Simulation summary

polar o-HfO₂ with 6.25% of the cations replaced by La and 1.56% of the O sites left vacant as compensation ((001) film, -3% biaxial strain, Hf₃₀La₂O₆₃ SQS cell, homogeneous polarization switching via Pbcm with O crossing the cation planes) was studied in DFT-LDA (remark: not checked against measurements), where its ferroelectric switching energy barrier equals 114.8 meV per formula unit, its energy of the switched state relative to the initial state, with the dopant sites unchanged equals 5.3 meV per formula unit and its c-axis spontaneous polarization, half the polarization change on switching equals 65.0 μC/cm2.
Be/Ge co-substituted wurtzite AlN with cation-site fractions of 25% Be and 25% Ge (cell relaxed to zero stress, single Al₂₄Be₁₂Ge₁₂N₄₈ SQS, lowest-energy polarization inversion path found with no imposed uniformity, 48 f.u.) was studied in HSE06 on r2SCAN+rVV10 geometries (remark: not checked against measurements), where its ferroelectric switching energy barrier equals 88.1 meV per formula unit.